Computed values

With PW91, we obtain for orthorhombic W₂C (+2.4% uniaxial strain along [001]) a cell volume per atom of 13 A^3/atom.
Calculations on ReMo₃S₈ [Imm2] with PBE+D3(BJ) yield a calculated VBM–CBM gap of 0.0 eV.